Q: What does LDA+SOC give for SnPtTe<sub>4</sub> (C2/m, no. 12)?
A: The DOS within ~0.2 eV of E<sub>F</sub> is 0.259 states/eV per atom.